First-principles data

* CaMg4Zn (Pmma), (211) surface: DFT-r2SCAN vacuum work function 3.65 eV